Calculated properties

BaSc31S32 (space group #99)
functional: DFT (r2SCAN)
bulk modulus B: 100 GPa

Ni9Pd2B10 (space group Pm-3m)
functional: DFT (r2SCAN)
bulk modulus B: 231 GPa

NiSbO4 (space group #109)
functional: DFT (r2SCAN)
bulk modulus B: 196 GPa

Zr3CTe (space group #63)
functional: DFT (r2SCAN)
bulk modulus B: 132 GPa

Ba3BiAs (space group #14)
functional: r2SCAN+rVV10
bulk modulus B: 25 GPa

Sr4PtO6 (space group R-3c)
functional: DFT (r2SCAN)
bulk modulus B: 105 GPa

Pd3In7 (space group #229)
functional: DFT (r2SCAN)
bulk modulus B: 86 GPa

TaMo5HTe8 (space group #2)
functional: DFT (r2SCAN)
bulk modulus B: 37 GPa

Co5Pt6Si (space group P-3m1)
functional: DFT (r2SCAN)
bulk modulus B: 230 GPa

CuNiF6 (space group #148)
functional: r2SCAN+U+rVV10
bulk modulus B: 54 GPa

Ra2Bi2O7 (space group #74)
functional: r2SCAN+rVV10
bulk modulus B: 112 GPa

Ca2CrTc2O12 (space group #60)
functional: DFT (r2SCAN)
bulk modulus B: 11 GPa

Sc2WO6 (space group #13)
functional: DFT (r2SCAN)
bulk modulus B: 187 GPa

Ta2Se3 (space group #11)
functional: DFT (r2SCAN)
bulk modulus B: 71 GPa

FeO (space group #119)
functional: r2SCAN+U
bulk modulus B: 113 GPa
measured: FeO (wüstite, Fm-3m): bulk modulus = 153 GPa (298 K, isothermal, K' fixed at 4)

Ge2Ir4O3 (space group #2)
functional: DFT (r2SCAN)
bulk modulus B: 90 GPa